Compound & System & Theory & Remark & Result \\
\hline
an isolated pair of neutral Ag and Lu atoms & lowest electronic state found, relative to the separate atoms & scalar-relativistic MP2 & not checked against measurements & interaction energy (0.45 Å apart) 5221.4 eV; interaction energy (0.9 Å apart) 379.0 eV; interaction energy (1 Å apart) 229.7 eV; interaction energy (1.1 Å apart) 142.8 eV; interaction energy (1.2 Å apart) 90.18 eV; interaction energy (1.3 Å apart) 57.61 eV \\
hydroxylated anatase TiO2(001), with 4.7 terminal OH per nm² & reaction O-H* + InMe3 → O-InMe2* + CH4 (first ligand exchange), 1.28 nm² cell & transition-state theory on RPBE//r²SCAN+rVV10 & r2SCAN+rVV10 missed its lab check on barriers & log10 of the rate of crossing the barrier in s⁻¹ (from the gas at 1 Torr, per free site, 100 °C) -5.0; log10 of the rate of crossing the barrier in s⁻¹ (from the gas at 1 Torr, per free site, 200 °C) -4.0; log10 of the rate of crossing the barrier in s⁻¹ (from the gas at 1 Torr, per free site, 300 °C) -3.4; log10 of the rate of crossing the barrier in s⁻¹ (from the gas at 1 Torr, per free site, 400 °C) -2.9 \\
gaseous MnMe2 & name: dimethylmanganese & B2GP-PLYP-D3(BJ)//ωB97X-D3(BJ) & not checked against measurements; spin-contaminated & adiabatic ionization energy 7.88 eV; vertical electron affinity 0.23 eV; adiabatic electron affinity 0.29 eV; anion vertical detachment energy 0.24 eV \\
β-AuCd & r2SCAN-optimized geometry & r²SCAN + spin-orbit coupling & the lattice has imaginary phonons at 295 K in one or more functionals & ballistic conductance per area (across the (001) plane) 0.805 ×10¹⁵ S/m²; ballistic conductance per area (across the (110) plane) 0.787 ×10¹⁵ S/m²; ballistic conductance per area (across the (111) plane) 0.819 ×10¹⁵ S/m² \\